Within ωB97X-D3(BJ), gaseous PtBr2(CO)⁻ (doublet, anion of: dibromo(carbonyl)platinum) is found to have a shortest Pt-Br distance (center to ligand) of 2.445 Å, a longest Pt-Br distance (center to ligand) of 2.538 Å, a Pt-C distance of 1.832 Å, a Br-Pt-Br angle of 104 degrees, a smallest Br-Pt-C angle of 93 degrees and a largest Br-Pt-C angle of 163 degrees.